{"formula": "c-silicon", "case": "nearest-neighbor N_{i}–Sb_{Si} pair, charge 0, Cs symmetry, atom: the defect's N, with 3 Si as neighbours", "xc": "r2SCAN", "ωE (stiffest axis, all other atoms clamped) [cm^-1]": 908, "middle principal Einstein frequency of the atom with the rest of the lattice held fixed [cm^-1]": 562, "Einstein wavenumber along the softest principal axis (all other atoms fixed) [cm^-1]": 245}